RPBE//rev-vdW-DF2 run on CH3N(CH3)CHCN(CH3)CH3* + O* → CH3N(CH2)CHCN(CH3)CH3* + OH* on Co(0001) (remark: not checked against measurements) finished: reaction energy for separately adsorbed reactants and products = 0.37 eV
DFT-r2SCAN run on chlorine substituting for oxygen in amorphous indium zinc oxide with In:Zn = 2:1, charge +1, as a chloride ion, with Cl bonded to Zn at 2.24 Å, In at 2.47 Å, Zn at 2.58 Å (remark: a learned potential made the glass) finished: highest harmonic frequency from a partial Hessian of the defect atoms only = 313 cm^-1, q_Bader of that Cl = -0.63 e
ωB97M-V//ωB97X-D3(BJ) run on gas-phase BF(NH2)2 fragmentation yielding BF(NH2) and NH2 (remark: not checked against measurements) finished: BDE(0 K) = 5.64 eV
r²SCAN+rVV10 run on NH2- and NH-covered beta-phase Si3N4(0001) (6.0 and 6.0 per nm², respectively), O atom (bonded to C and Al; accepting 2 H bonds from N) of intact adsorbed AlMe2(OiPr), coverage 0.67 per nm² finished: bond distance R(O–C) = 1.42 Å, bond distance R(O–Al) = 1.77 Å, shortest accepted hydrogen-bond distance r(H···A) with N as donor = 2.01 Å, height z (z = 0 at the top heavy atom of the adsorbate-free surface) = 1.6 Å
r²SCAN+rVV10 run on amorphous AlF3, reaction Al(NMe2)* + F* + HNMe2(g) → Al(NMe2)2* + HF(g) at a top Al atom (originally bonded to 5 F), 1.39 nm² cell (remark: not checked against measurements; one site of one small amorphous model) finished: ΔE of ligand uptake = 0.71 eV
r²SCAN on r²SCAN+rVV10 geometries run on 180° domain wall on the (11-20) plane in wurtzite Al0.917B0.083N, the armchair inversion boundary, one random arrangement of 240 sites (remark: not checked against measurements) finished: DW energy = 298 mJ/m², average Peierls-type barrier for one-step motion of a flat domain wall = 272 mJ/m²
r²SCAN with HSE06 band edges run on rutile MgF2 [P42/mnm], Li on Mg's site, with the pure elements as reservoirs (remark: not checked against measurements) finished: ΔHf (EF = E_VBM + Eg/2) = 3.15 eV, favored charge state for the Fermi level at the gap center = -1 e
r²SCAN+rVV10 on r²SCAN geometries run on single interstitial Ru atom in a-La2O3, charge +4, Fermi level at mid-gap, mean over cells' lowest sites (remark: not checked against measurements; a learned potential made the glass; the glass settled further in some cells) finished: solution energy relative to bulk Ru = 1.99 eV, solution energy relative to a free ruthenium atom = -4.68 eV
r²SCAN+rVV10 run on amorphous SiO2 with 4.1 OH/nm², reaction O-H* + MoO2Cl2 → O-MoO2Cl* + HCl at a full inhibitor layer of (3-aminopropyl)triethoxysilane (bound by APTES + H* → SiC7H18NO2* + C2H6O; 1.4 per nm²), less one molecule per cell,, 1.45 nm² cell (remark: one patch of a glass that a learned potential made; the slab has a lower form) finished: Bader charge of the reacting O atom at the transition state = -1.43 e, Bader charge of the reacting H atom at the transition state = 0.51 e, Bader charge of the reacting Mo atom at the transition state = 2.60 e, Bader charge of the reacting Cl atom at the transition state = -0.55 e
r²SCAN with semicore states run on InGaZnO4 in a low-density amorphous state at 5.53 g/cm³, 24 Ga atoms, defect-free, quenched sample 4 (remark: such values missed their lab check; a learned potential made the glass) finished: mean absolute ⁷¹Ga quadrupolar coupling constant C_Q over all sites = 15.8 MHz, mean abs(C_Q) of ⁷¹Ga (22 sites, Ga–O CN = 4) = 16.6 MHz
B2GP-PLYP-D3(BJ)//ωB97X-D3(BJ) run on Ti(NH2)2⁺ + NH2 + 2e⁻ channel in electron ionization of gas-phase Ti(NH2)3 (remark: not checked against measurements) finished: thermodynamic threshold (T = 0 K) = 10.43 eV
r²SCAN+rVV10 run on Si(111) covered by 1 ML F (one per top Si atom), etch step (*Si)3Si• + HCl(g) → (*Si)3SiCl + H(g) (the dangling bond taking Cl from HCl), 1.15 nm² cell finished: product-state length of the new Si-Cl bond = 2.06 Å
transition-state theory on r²SCAN+rVV10 run on Cu (111), bare, reaction AlMe2(OiPr) → AlMe2* + OiPr* (AlMe2(OiPr) = isopropoxodimethylaluminium), 0.88 nm² cell, gas at 10 Pa (remark: this method missed its lab check on sticking probabilities; with estimated vibrations) finished: log10 of the frequency factor for reaction of the adsorbed molecule in s⁻¹ at 250 °C = 12.6, log10[k(250 °C)/s⁻¹] for the adsorbed precursor state reacting = 5.2
DFT-r2SCAN run on amorphous In-Zn-O with In:Zn = 1:2, O atom (bonded to 3 In and 1 Zn; 3.75 Å from the defect) at an O vacancy (charge +2; the missing O was bonded to 3 In and 1 Zn; nearest metals In at 2.3 Å, Zn at 2.5 Å, In at 2.7 Å, In at 3.2 Å and In at 3.3 Å) (remark: not checked against measurements; a learned potential made the glass; without the cell's charged background, about 0.2 eV higher per unit of positive charge; with the core hole its sign may differ) finished: O 1s binding energy shift without final-state effects, relative to the O average in the defect-free film = 0.00 eV, initial-state contribution to the O 1s binding energy shift, referenced to the same atom with no defect present = 0.19 eV
rev-vdW-DF2 run on Zn substituting for one Ta atom at a depth of 4.0 Å in Al-terminated Al3Ta(110) finished: height of Zn relative to the top atomic plane of the clean surface = -3.27 Å, shift of Zn from its lattice site = 0.70 Å, shortest Zn–Al distance = 2.67 Å, Bader effective charge of Zn = -0.68 e, maximum atomic displacement d_max in the host = 0.47 Å
transition-state theory on r²SCAN+rVV10 run on non-crystalline Si4O5N2, one CO2 molecule, at one cell's bottleneck, in a ring of 6 Si, 3 N and 3 O atoms, centred 1.77 Å from the nearest atom of the undisturbed glass, closest contact C to O 2.40 Å (remark: not checked against measurements; a learned potential made the glass; for the intact gas, which may also react with the glass; uncertain by an order of magnitude or more; a real film may be far more permeable) finished: common logarithm of that cell's permeation coefficient in mol/(m s Pa) for a dilute gas at 25 °C = -38.6, common logarithm of that cell's permeation coefficient in mol/(m s Pa) for a dilute gas at 200 °C = -30.3, common logarithm of that cell's permeation coefficient in mol/(m s Pa) for a dilute gas at 400 °C = -26.0, common logarithm of that cell's permeation coefficient in mol/(m s Pa) for a dilute gas at 900 °C = -21.6